* Ba3SrI4Br4 [Pm]: r2SCANh (remark: doubtful: it includes the strain energy of another functional's geometry) mixing enthalpy with respect to Pnma BaIBr and Pnma SrIBr 3.515 meV atom⁻¹